First-principles data

| Formula | Case | Method | Remark | Result |
|---|---|---|---|---|
| TiN(111), with a full layer of O in the places of the next N, and H on one O in three, carrying the product of O-H* + CoCp(CO)2 → O-Co(CO)2* + CpH | reaction Co(CO)2* + H2 → Co(CO)(H2)* + CO, 0.93 nm² cell, gas at 10 Pa | transition-state theory on optB88-vdW//r2SCAN+rVV10 | not checked against measurements; includes a rearrangement of the surface; the precursor's own reaction is doubtful | Arrhenius activation energy Ea with the adsorbed state as initial state, T = 250 °C 1.08 eV; log10[k(250 °C)/s⁻¹] for the adsorbed precursor state reacting 2.3 |
| W(110) surface covered by half a monolayer of oxygen on triply coordinated sites in a (2×1) pattern | reaction [C4H9S]* + HfCl4 → Cl* + [C4H9S]HfCl3 at a full inhibitor layer of butanethiol (bound by BuSH → C4H9S* + ½ H2; 5.3 per nm²), 1.70 nm² cell, gas at 10 Pa | transition-state theory on optB88-vdW//r2SCAN+rVV10 | not checked against measurements; from a constrained structure, not a true saddle; with estimated vibrations | Arrhenius activation energy Ea with the adsorbed state as initial state, T = 250 °C 3.98 eV; log10[k(250 °C)/s⁻¹] for the adsorbed precursor state reacting -26.0; base-10 logarithm of the reactive sticking coefficient, 250 °C -38.6 |
| amorphous MoO3 with 4.1 OH per nm² (a model of molybdenum's native oxide) | reaction Ru(EtCp)2 → C14H17Ru* + H* (by C-H scission; Ru(EtCp)2 = bis(ethylcyclopentadienyl)ruthenium) at a full inhibitor layer of ethanol (bound by EtOH + OH* → C2H5O* + H2O; 3.4 per nm²), less one molecule per cell,, 1.46 nm² cell, gas at 10 Pa | transition-state theory on rev-vdW-DF2//r2SCAN+rVV10 | not checked against measurements; from a constrained structure, not a true saddle; its electronic state is in doubt; one patch of a glass that a learned potential made; the adsorbed precursor is ionized, so this holds only at about one per cell; with estimated vibrations | Arrhenius activation energy Ea with the adsorbed state as initial state, T = 250 °C 1.23 eV; log10[k(250 °C)/s⁻¹] for the adsorbed precursor state reacting 1.8; log10 of the gross forward rate per site in s⁻¹ at 250 °C, not corrected for the reverse reaction -6.1 |
| bare Ru(0001) | reaction Ru(EtCp)2 → C14H17Ru* + H* (by C-H scission; Ru(EtCp)2 = bis(ethylcyclopentadienyl)ruthenium) at a full inhibitor layer of (diethylamino)trimethylsilane (bound by SiMe3(NEt2) → SiC7H18N* + ½ H2; 1.9 per nm²), 1.57 nm² cell, gas at 10 Pa | transition-state theory on optB88-vdW//r2SCAN+rVV10 | not checked against measurements; the inhibitors move aside, over an unknown barrier; with estimated vibrations | Arrhenius activation energy Ea with the adsorbed state as initial state, T = 250 °C 0.96 eV; log10[k(250 °C)/s⁻¹] for the adsorbed precursor state reacting 3.6; log10 of the reverse rate constant in s⁻¹ at 250 °C 6.9; base-10 logarithm of the reactive sticking coefficient, 250 °C -8.0 |